Calculated properties

r²SCAN gives Al segregated on the Si site at the C49-TiSi2(021)/Si(110) contact interface (1.19×10¹⁴ cm⁻²) (remark: the contact is strongly strained; the reference site may not be converged; an idealized interface; this method failed its lab check) an E_seg (from bulk Si) of -1.18 eV, a ΔE_seg from C49-TiSi2 of -0.04 eV and a partition energy, bulk C49-TiSi2 minus bulk Si of -1.15 eV.

r2SCAN+rVV10 predicts that a cubic LaRh2(110)/SiC(110) [F-43m] junction has a d_min (film–substrate) of 2.12 Å and a dipole-induced potential shift at the interface of -1.45 eV.

r2SCAN+rVV10 gives a TiN(001)/BaF2(111) stack an equilibrium interface separation d_eq of 2.05 Å.

r²SCAN gives crystalline TaWC2 on amorphous ZrO2 with 4.5 O/nm² between them (remark: a learned potential made the glass; this method failed its lab check) an effective gate work function φ_m,eff of 5.179 eV.